First-principles data

* SiH<sub>2</sub>(CH<sub>3</sub>)<sub>2</sub>/Mo(110) adsorption system: r²SCAN+rVV10//rev-vdW-DF2 (remark: the same calculation in rev-vdW-DF2 missed its lab check on binding energies; some starts fell apart, so it may be short-lived) harmonic free energy of adsorption at 10 Pa (200 °C) -1.21 eV, harmonic free energy of adsorption at 10 Pa (300 °C) -0.96 eV, harmonic free energy of adsorption at 10 Pa (400 °C) -0.70 eV